When heavily doped GaP (F-43m) with 3.12% substitution of P by O ([O] = 7.7×10²⁰ cm⁻³) (periodic array of neutral dopants, at the undoped r2SCAN lattice, no spin-orbit coupling) is calculated with TASK on r²SCAN geometries (remark: not checked against measurements), the proportion of the CBM wavefunction residing on O is 0.4 % and the minority-spin CBM minus majority-spin CBM is 0.041 eV.